Computed values

r2SCAN+U gives BiCo(PO₄)₂ (space group P-3m1, #164) a nearest-neighbour bond length d(P–O) of 1.52 Å, a nearest-neighbour bond length d(Co–O) of 1.97 Å and a nearest-neighbour bond length d(Bi–O) of 2.49 Å. r2SCAN gives CeRhSi₃ (space group I4mm, #107) a DOS(EF) of 0.41 per eV per atom. r2SCAN gives Sc₄AsPS₂ (space group P2/m, #10) a bare plasma frequency ωpl of 4.71 eV, an RMS Fermi velocity of 6.52 ×10⁵ m/s, an interconnect figure of merit ρλ of 15.1 ×10⁻¹⁶ Ω m², a lowest Drude plasma frequency of 4.70 eV, a maximum Drude plasma frequency of 4.74 eV and a figure of merit ρλ along the optimal transport axis of 14.8 ×10⁻¹⁶ Ω m². r2SCAN gives V₁₂NiSn₃ (space group Pmmm, #47) a bare plasma frequency ωpl of 1.21 eV, an RMS Fermi velocity of 0.95 ×10⁵ m/s, an interconnect figure of merit ρλ of 35.1 ×10⁻¹⁶ Ω m², a lowest Drude plasma frequency of 1.19 eV, a maximum Drude plasma frequency of 1.23 eV and a figure of merit ρλ along the optimal transport axis of 34.3 ×10⁻¹⁶ Ω m². r2SCAN gives Ca2GeP2 (space group P21/c) a mean Bader atomic volume of calcium of 14.1 Å3, a mean Bader atomic volume of germanium of 20.0 Å3 and a mean Bader atomic volume of phosphorus of 32.7 Å3. r2SCAN+rVV10 shifted to the HSE06 gap predicts that InUBr₆ (space group C2/m, #12) has a refractive index in the long-wavelength limit of 2.34, an ε_inf of 5.45, an index of refraction n for 589 nm light of 1.59, an optical birefringence (λ → ∞) of 0.533, a Δn at 589 nm of 1.250 and a direct absorption onset at α = 1 μm⁻¹ of 1.51 eV. r2SCAN gives BiNbO₄ (space group P-1, #2) an effective hole mass along a direction tilted 17° from the c axis of 0.88 m_e, a hole effective mass mh* at 17° from [100] of 1.6 m_e and a hole mass 3° off the (010) normal of 23 m_e. r2SCAN gives Mg₂CdAs₂ (space group P3m1, #156) a nearest-neighbour bond length d(Mg–As) of 2.64 Å and a nearest-neighbour bond length d(Cd–As) of 2.67 Å. r2SCAN+rVV10 gives SbF₃ (space group Imm2, #44) an energy offset between the first and second valence bands of 1.35 eV. r2SCAN+rVV10 shifted to the HSE06 gap predicts that C₁₀H₈Br₄N₂Pt (space group Pc, #7) has a direct absorption onset at α = 1 μm⁻¹ of 3.11 eV, a calculated absorption threshold measured from the band-gap energy of 0.08 eV, a direct absorption onset at α = 10 μm⁻¹ of 3.16 eV, a direct absorption coefficient at 589 nm of 0.00 per μm and an ideal solar cell efficiency η (thickness L = 0.5 μm, direct absorption) of 3.3 %. r2SCAN gives Y₂IrAu₃Ga₄ (space group P-4m2, #115) a nearest-neighbour bond length d(Au–Ga) of 2.48 Å, a nearest-neighbour bond length d(Ir–Ga) of 2.53 Å and a nearest-neighbour bond length d(Y–Ga) of 3.16 Å. r2SCAN+rVV10 predicts that Sr2PbSnSe4 (space group P2/m) has a formation energy from the elements of -1.43 eV per atom.